With r2SCAN+rVV10 with HSE06 band edges, we obtain for Pm-3m KZnF3(100) on P4/nmm BaHfN2(001), fit 2 a valence offset (film less substrate) of -3.76 eV and a conduction offset (film less substrate) of 0.474 eV.
Calculations on the W2Ta3SiB2 (1 0 5) surface (space group I4cm) with r2SCAN yield a surface energy of 3.46 J/m2.
Calculations on the Re(0001)–Sb2Te3 monolayer interface with r2SCAN+rVV10 with HSE06 band edges (remark: this method failed a lab check: a barrier's change between two contacts, against spectra) yield an electron barrier of -0.331 eV and a hole barrier of 1.06 eV.
Calculations on YP(100)/cubic CdS(110) with r2SCAN+rVV10 with HSE06 band edges (remark: this method failed a lab check: a barrier's change between two metals on one substrate) yield an electron barrier of 0.638 eV and a hole barrier of 1.47 eV.